First-principles data

Calculations on CsRb$_{3}$Cl$_{8}$ (Cm) with GGA-PBEsol yield a mean distance from the Cl site to its first shell of neighbours of 2.454 Å. Calculations on KHCl$_{2}$ (C2/c) with r²SCAN yield a mean distance from the Cl site to its first shell of neighbours of 1.554 Å. Calculations on SnCl$_{2}$ (C2/m) with r2SCAN+rVV10 yield a mean distance from the Cl site to its first shell of neighbours of 2.822 Å. With GGA-PBEsol, we obtain for KSeO$_{2}$Cl (P2$_{1}$/m) a mean distance from the Cl site to its first shell of neighbours of 2.640 Å.